First-principles data

According to LDA, the (100) surface of RhPd3 (I4/mmm) (7.7 Å film) has a highest spin moment of any atom of 0.003 μ_B.

At the HSE06+D3 level, a sheet of HfSnS4 (P21/m) (1 layer) shows a cleavage energy of 0.22 J/m².

According to PBEsol, ordered In0.5Al0.5S (No. 140) has a second-order elastic constant C33 of 123.8 GPa, a second-order elastic constant C44 of 25.33 GPa, a ν_VRH of 0.228, a longitudinal acoustic velocity (polycrystalline average) of 4.439 km/s, a transverse acoustic velocity vT in polycrystalline form of 2.636 km/s and a θD^el of 309.7 K.

According to PBEsol, the (100) surface of MgPt2Al (I4/mmm) (10.2 Å film) has an E_vac − EF of 4.50 eV.

At the PET-OMat-S (machine-learned potential) level, Zr2CoNiSi2 (No. 26) shows a modulus of rigidity (Hill average) of 85.82 GPa, a modulus of elasticity (Hill average) of 217.4 GPa, a largest normal-mode wavenumber at the simulation cell's Brillouin-zone center of 391.3 cm-1, a ΔE_mix vs. Pnma ZrCoSi and Pnma ZrNiSi of 13.35 meV atom⁻¹, a ν_VRH of 0.267 and a longitudinal acoustic velocity (polycrystalline average) of 6.394 km/s.

According to LDA, BaTiP2 (No. 129) has a density of states N(E) averaged over approximately EF ± 0.4 eV of 0.178 states/eV per atom.

At the r2SCAN+rVV10 level, the (100) surface of Sr2CuCrO3S (P4/nmm) (9.7 Å film) shows a highest spin moment of any atom of 2.454 μ_B.

According to SevenNet-l3i5+D3(BJ) (machine-learned potential), Cs6AgAuO2 (No. 187) has a formation energy from the elements of -0.67 eV atom⁻¹.

According to PET-OMAD-S (machine-learned potential), Sb(Sc) (15-fold site) in Sc5Si3 (No. 193) (substituted fraction x = 1/20) has a substitution energy E_sub of 1.26 eV.

According to PBEsol, the (101) face of CaAg4Zn2 (No. 139) (slab thickness = 12.5 Å) has a density of states N(E) averaged over approximately EF ± 0.2 eV of 0.307 states/eV per atom.

According to PBEsol, a neutral Ge vacancy in MgSc2Ge2 (P4/mbm) (30-atom cell) has a density of states N(E) averaged over approximately EF ± 0.4 eV of 0.440 states/eV per atom.

According to HSE06, the (100) surface of Cu2GeSTe2 (Imm2) (4.2 Å film) (remark: doubtful: this k-mesh is coarse for a metal) has an ionization potential (IP) of 5.34 eV.

According to r2SCAN, the (100) face of ZrAuGe2 (No. 129) (slab thickness = 13.6 Å) has a density of states N(E) averaged over approximately EF ± 0.2 eV of 0.533 states/eV per atom.

At the PBEsol+DMFT level, In(Sn) in Fe2CoSn (No. 216) (substituted fraction x = 1/8) shows a largest local d moment surviving at long times in the paramagnet of 2.559 μ_B and a largest unscreened (instantaneous) d-shell local moment of 2.759 μ_B.

At the mBJ level, Pb3HfZr2O9 (No. 156) shows a calculated widest gap in the density of states around EF of 4.171 eV and a calculated electronic gap between occupied and empty levels of 4.171 eV.

At the N12 level, Rh(Co) in XA-type Mn2CoGa (substituted fraction x = 1/8) (remark: doubtful) shows a density of states N(E) averaged over approximately EF ± 0.4 eV of 0.589 states/eV per atom, an electron spin polarization in an energy window around EF of 59.67 %, a net μ_spin per cell of 16.21 μ_B and a highest spin moment of any atom of 2.483 μ_B.

At the HSE12s level, a (110) slab of Sc4RhGa3 (thickness ~9 Å, Al replacing the outermost Ga atoms) shows a calculated bandgap of 0.00 eV.

According to optB88-vdW, the (11-20) face of BaSrZn2Sn2 (No. 164) (slab thickness = 4.6 Å) (remark: doubtful: it includes the strain energy of another functional's geometry) has a surface energy of 0.74 J/m².

According to r2SCAN, Ni(Pt) in A15 Nb3Pt (substituted fraction x = 1/8) has a substitution energy E_sub of 1.54 eV.

At the LDA level, ordered Al0.5Ga1.5Te5 (No. 1) shows a directionally averaged hole effective mass (harmonic mean) of 0.499 mₑ.

According to r2SCAN, Ba2AuCu3As4 (No. 21) has an a of 6.348 Å, a unit-cell edge length b of 19.09 Å and a unit-cell parameter c of 10.25 Å.

According to HISS, a sheet of Hf3Ti2S4Se6 (remark: doubtful) has a calculated widest gap in the density of states around EF of 1.309 eV and a calculated electronic gap between occupied and empty levels of 1.309 eV.

According to PBEsol, neutral Y(Ge) (site 1 of 2) in Y8Ge5Te (No. 82) (28-atom cell, chemical potentials of the pure elements) has a ΔEf of 4.28 eV.

According to r2SCAN, B(Te) in NiAs-type ScTe (No. 194) (with 12.5% boron) has an a of 4.101 Å, a unit-cell parameter c of 6.768 Å, a mean dopant–neighbour distance over the 6 closest atoms of 2.495 Å and a volumetric strain based on volume per atom of -4.120 %.

According to LDA, Rb2Na4AsP (No. 25) (remark: doubtful: it includes the strain energy of another functional's geometry) has a formation energy from the elements of -0.35 eV atom⁻¹.

According to r2SCAN+rVV10, Al(Sn) (site 3 of 5) in ordered Sn0.875Ge0.125O (No. 99) (substituted fraction x = 1/14) has a calculated widest gap in the density of states around EF of 0.592 eV and a calculated electronic gap between occupied and empty levels of 0.000 eV.

According to EV93, the (100) face of Tl2ZnF4 (No. 139) (slab thickness = 6.2 Å) has an ionization potential (IP) of 5.22 eV.

At the HSEsol level, a sheet of HfSn4S9Se (Cm) (2 layers) shows an EA of 5.49 eV.

At the rVV10 level, Sn(Ga) (next to 1 In and 3 Se) in ordered In0.5Ga0.5Se (No. 187) (substituted fraction x = 1/12) shows a substitution energy E_sub of 0.95 eV.

According to HSE06, Cl(S) in Ti4C2SSe (No. 187) (substituted fraction x = 1/4) has a density of states N(E) averaged over approximately EF ± 0.4 eV of 0.272 states/eV per atom.

According to PBEsol, the (101) face of Ta3Al2 (No. 127) (slab thickness = 10.8 Å) has a density of states N(E) averaged over approximately EF ± 0.2 eV of 0.539 states/eV per atom.

According to HSE06, NbW3S3Se5 (No. 6) has a density of states N(E) averaged over approximately EF ± 0.4 eV of 0.179 states/eV per atom.